r2SCAN+rVV10 gives PdTa2S6 [C2/m, no. 12] a nearest neighbours (Pd–S) of 2.33 Å and a nearest neighbours (Ta–S) of 2.48 Å.